{"compound": "2D heterostructure MoTe2/HgI2", "method": "r2SCAN+rVV10 with HSE06 band edges", "remark": "this method failed a lab check: barrier for holes", "valence-band offset (HgI2 minus MoTe2) [eV]": -1.33}
{"compound": "GeS on CdI2", "method": "r2SCAN+rVV10 with HSE06 band edges", "remark": "this method failed a lab check: barrier for holes", "valence-band offset (CdI2 minus GeS) [eV]": -1.20}
{"compound": "YOBr on MoSTe", "method": "r2SCAN+rVV10 with HSE06 band edges", "remark": "this method failed a lab check: barrier for holes", "valence-band offset (MoSTe minus YOBr) [eV]": 3.32}
{"compound": "2D heterostructure PtSe2/In2Se3-oct", "method": "r2SCAN+rVV10 with HSE06 band edges", "remark": "this method failed a lab check: barrier for holes", "valence-band offset (In2Se3-oct minus PtSe2) [eV]": -0.944}